Computed values

According to GW (G₀W₀@PBE), 2H-CuInO2 (P63/mmc) has a calculated electronic band gap of 1.53 eV.